DFT results

[LC-ωPBE-D3(BJ)/SMD//B3LYP-D4] wet-etch step in which aqueous HF2⁻ breaks the SiF2-Si bond on a Si(100)-like edge of the H-capped Si10 cage, 3 extra explicit H2O, [etchant] = 1 M, associative pathway (remark: this method missed its lab check; rough, as its top isn't a saddle): ΔG‡ at 25 °C (maximum rise in G from the reactants or any prior minimum) = 71.5 kJ/mol, log10(k_Eyring/s⁻¹) per bond at 25 °C with 1 mol/L etchant = 0.3
[rev-vdW-DF2//r²SCAN+rVV10] HfF4(100), reaction Hf(OCH3)2* + F* + CH3OH(g) → Hf(OCH3)3* + HF(g) at a top Hf atom (originally bonded to 6 F), simulation cell with a 1.52 nm² cross-section parallel to the surface (remark: not checked against measurements; a state may be metastable): energy change on ligand uptake = 0.44 eV
[r²SCAN on r²SCAN+rVV10 geometries] borophosphosilicate glass with three B and two P to 14 Si (modelled as Si28B6P4O75), reaction B-O + HF → B-F + H-O of one molecule with one B-O bond, at the bond with the lowest transition state found (remark: barely checked against measurements; the glass is a bond-switching model; probably about 0.2 eV too low, to judge by coupled cluster on molecules; the molecule may have easier ways to react; the attacked bond doesn't fully break): Ea (from the molecule's lowest state next to the bond) = 1.00 eV
[harmonic transition-state theory on optB88-vdW//rev-vdW-DF2] the reaction Ir(acac)3* → Ir(acac)2* + acac* on Ir(111) precovered with 3.7 NH per nm², 1.61 nm² cell, acac: acetylacetonate (remark: the same calculation in rev-vdW-DF2 missed its lab check on clean surfaces' barriers; the search may have missed a lower arrangement of the layer; may be too fast, as any rise to the separated fragments isn't counted): log10(kf/s⁻¹) at 200 °C = -7.1, log10(kf/s⁻¹) at 300 °C = -4.2, log10(kf/s⁻¹) at 400 °C = -2.0, log10 γ (reaction probability per gas-phase collision with the surface, no blocking by the layer, 300 °C) = -10.8
[ωB97M(2)//PBE0-D3(BJ)] gas-phase reaction CH3F → CH3 + F (remark: not checked against measurements): molar reaction enthalpy at 298 K = 459.5 kJ/mol
[PBEsol ΔSCF on r²SCAN+rVV10 geometries] bare NiSi(010), in the setting Pnma, whose b is the shortest axis, surface Si atom (bonded to 4 Ni and Si, and to O of the adsorbate; 0.1 Å above the adsorbate-free surface's top heavy atom) beside intact adsorbed HCOOH, coverage 0.89 per nm² (remark: its lab check passed, but had no case like this; the thin slab distorts; the surface is metastable, as it has a lower form): Si 2p3/2 core-level binding energy (CLBE, Fermi-level reference, aligned to one measured peak) = 100.03 eV, ΔBE(Si 2p3/2) vs. the substrate peak = 0.27 eV
[r²SCAN-D4//ωB97X-D3(BJ)] gas-phase dissociative electron attachment e⁻ + Ir(MeCp)(C2H4) → Ir(MeCp)⁻ + C2H4 (remark: not checked against measurements): 0 K thermochemical limit for the reaction = 1.90 eV
[ωB97X-D3(BJ)] gaseous ZrCl3(OAc)⁺, doublet, cation of: (acetato)trichlorozirconium: shortest Zr–Cl bond length (central atom to ligand) = 2.268 angstrom, longest Zr–Cl distance from the central atom to a ligand = 2.435 angstrom, central atom–ligand distance d(Zr–O) = 2.090 angstrom, smallest chlorine–zirconium–chlorine angle = 65 deg, maximum Cl–Zr–Cl valence angle = 115 deg, minimum Cl-Zr-O angle = 97 deg
[LAK + Boltzmann transport with a constant relaxation time] YMgIn (space group P-62m), r2SCAN structure (remark: the same calculation in r2SCAN missed its lab check on Hall coefficients for a constant mean free path; the mean Hall coefficient's sign depends on the scattering that is assumed; so anisotropic that a polycrystal's value can lie far from the mean): low-field ordinary Hall constant at 295 K for a field applied along the a direction (positive if hole-like) = -5.59 ×10⁻¹⁰ m³/C, initial slope dρ_H/dB of the ordinary Hall resistivity at 295 K for B ∥ c (negative if electron-like) = 110 ×10⁻¹⁰ m³/C, direction-averaged ordinary low-field Hall coefficient RH at 295 K (negative for electrons) = 33.1 ×10⁻¹⁰ m³/C
[r2SCAN meta-GGA] monoclinic HfO2 (space group P21/c), Ti on Hf's site, in its lowest form at each charge (remark: the supercell may bias an open shell's anisotropy; not checked against measurements): minimum eigenvalue of the elastic dipole tensor P(q = -1), electron chemical potential at the VBM (positive for a defect that expands the host) = -5.1 eV, P2 (principal elastic dipole components ordered P1 ≤ P2 ≤ P3, positive = expansive), q = -1, EF = E_VBM = -3.0 eV, P_max(q = -1, EF = E_VBM), largest eigenvalue of the elastic dipole tensor (positive = expansion) = 1.3 eV
[GGA-PBEsol] coincidence interface of NiAl(110) with Al-terminated α-Al2O3(0001), near-coincidence 8:5 cell, rotated through 0°, Al2O3 layer under -1.8% and -3.7% in-plane strain (remark: the same calculation in r2SCAN missed its lab check; an idealized interface; the partner is strained, as a thick film wouldn't be; a lower structure may exist; the conductor's atoms have changed the termination; the work of separation splits a layer arbitrarily): W_sep, each face keeping its interfacial atoms = 2.91 J m-2
[scalar-relativistic r²SCAN] an isolated pair of neutral Ge and Lu atoms, lowest electronic state found: energy of the second-lowest electron configuration found relative to the lowest at r = 0.6 Å = 0.03 eV, energy of the second-lowest electron configuration found relative to the lowest at r = 0.7 Å = 0.26 eV, energy of the second-lowest electron configuration found relative to the lowest at r = 0.8 Å = 0.11 eV, energy of the second-lowest electron configuration found relative to the lowest at r = 1 Å = 0.41 eV, energy of the second-lowest electron configuration found relative to the lowest at r = 1.1 Å = 0.22 eV, energy of the second-lowest electron configuration found relative to the lowest at r = 1.2 Å = 0.70 eV
[HSE06 on r²SCAN+rVV10 geometries] O-deficient, Bi-doped monoclinic ZrO2 (P21/c), 12.5% of cation sites holding Bi and 3.12% of O sites empty for charge neutrality, cell and ions relaxed to zero stress, single Zr28Bi4O62 SQS cell (remark: not checked against measurements; the monoclinic phase is strongly distorted): computed band gap (counting any defect levels) = 3.6 eV
[optB88-vdW//rev-vdW-DF2] TiHCl(ads) → TiH(ads) + Cl(ads) on TiN(100) with mixed N/Ti termination (remark: the same calculation in rev-vdW-DF2 missed its lab check): activation energy from the adsorbed reactant = 1.55 eV
[ωB97M-V//ωB97X-D3(BJ)] vapor-phase ligand metathesis of Ga(CH3)3 with SiH2I2 giving Ga(CH3)2I and SiH2ICH3: κ_Eckart (highest TS, 100 °C) = 1, κ_Eckart (highest TS, 200 °C) = 1, κ_Eckart (highest TS, 300 °C) = 1, κ_Eckart (highest TS, 400 °C) = 1
[HSE06-D3(BJ)//r²SCAN+rVV10] biaxially strained H-covered Si(001)-(2×1), ε = +1.5%, reaction SiH4(g) + H* → SiH3* + H2(g) (exchange with a surface group; the molecule's Si atom gives one of its own H atoms to the leaving group, and takes the surface's) at a surface Si atom, cell cross-section 2.44 nm² parallel to the surface (remark: not checked against measurements): binding energy before reaction (negative if bound) = -0.31 eV, energy of the separated products relative to the separated reactants = -0.28 eV, product-complex energy relative to the separated reactants (products adsorbed, not yet desorbed) = -0.32 eV, desorption energy of the gas-phase product = 0.04 eV